NaIn2I3 (Immm) / SevenNet-0 (machine-learned potential) / volume 40.7 Å^3/atom
Hf₃MoC₃N (Amm2, #38) / DFT-r2SCAN / volume 11.7 Å^3/atom